Simulation summary

We ran DFT (LDA) on a neutral Mg vacancy in MgPd3O6 (Cmmm) (40-atom cell) (remark: doubtful: the moment doesn't fit the electron count, so bands are partly filled on this k-mesh) and found that its total spin moment m_s of the cell is 0.693 μB and its highest spin moment of any atom is 0.081 μB.
We ran DFT (r2SCAN) on Sc₆As₂P₃S (P1̄, no. 2) and found that its DOS near E_F (about ±0.4 eV) is 0.197 states/eV per atom.
When BaNi₂SnSb (P4/nmm, no. 129) is calculated with DFT (PBEsol), the lowest Γ-point phonon frequency excluding acoustic modes (imaginary reported as negative) is -37.64 cm⁻¹.
We ran EAM (force field) on FeCo₃Pt₄Ni₆ (Pm, no. 6) and found that its transverse wave speed c_T in a polycrystalline solid is 2.059 km s⁻¹ and its Debye temperature Θ_D from the average sound velocity is 301.1 K.
When the (001) surface of ZrTiAg (P4/nmm) (9.3 Å film) is calculated with DFT (PBEsol), the work function φ is 4.34 eV.
We ran hybrid DFT (HSE06) on LaAu₂ZnGa (I4̄m2, no. 119) and found that its theoretical bandgap is 0.00 eV.
When calcium at the platinum position (Ca_Pt) in A15 Ti₃Pt (1 in every 8 substituted) is calculated with SevenNet-0 (machine-learned potential), the energy of substitution is 5.46 eV.
When iridium at the rhodium position (Ir_Rh) (next to 8 Rh and 4 V) in VRh₆Ga (P4/mmm, no. 123) (1 in every 24 substituted) is calculated with DFT (r2SCAN), the DOS near E_F (about ±0.4 eV) is 0.824 states/eV per atom.
When a neutral germanium-on-carbon antisite defect (Ge_C) in ordered Sn₀.₅Si₂Ge₁.₅C (Cm, no. 8) (pure-element reservoirs, 30-atom supercell) is calculated with hybrid DFT (HSE06) (remark: doubtful: it includes the strain energy of another functional's geometry), the defect formation energy is -0.64 eV.
We ran DFT (PBEsol) on Co₂Ni₃Pt₅Cu₆ (P1, no. 1) and found that its crystal density is 13.86 g/cm³, its mean distance to the closest neighbouring atom is 2.523 Å, its a is 4.509 Å, its unit-cell edge length b is 5.287 Å, its c-axis lattice parameter is 9.112 Å and its mean separation ⟨d⟩ between nickel and its 12 closest neighbors is 2.619 Å.
When ordered Nb₃Se₀.₂₅S₀.₇₅ (Fm3̄, no. 202) is calculated with PBEsol+DMFT, the largest persistent d-electron local moment in the paramagnet is 0.078 μB, the max. d-shell μ_inst is 1.717 μB and the quasiparticle mass enhancement factor m*/m_b is 1.087.
When Al substituting for Mg (site 2 of 3) in Mg5RhCu4 (P4/mmm) (1 in 20) is calculated with hybrid DFT (HSE06), the DOS near E_F (about ±0.4 eV) is 0.263 states/eV per atom.
When RuCoNi (C2/m) is calculated with hybrid DFT (HSE06) (remark: doubtful: it includes the strain energy of another functional's geometry), the E_f is 0.03 eV/atom.
When BaIrSnGe (P4/nmm) is calculated with OFR2 (remark: doubtful: it includes the strain energy of another functional's geometry), the E_f is -0.58 eV/atom.
We ran DFT (PBEsol) on manganese at the nickel position (Mn_Ni) in PtNiCu₂ (I4/mmm, no. 139) (1 in every 8 substituted) and found that its energy of substitution is -0.47 eV.
We ran rMS-RPBEl on La₂Pd₆Al (P3̄m1, no. 164) and found that its DOS near E_F (about ±0.2 eV) is 0.267 states/eV per atom.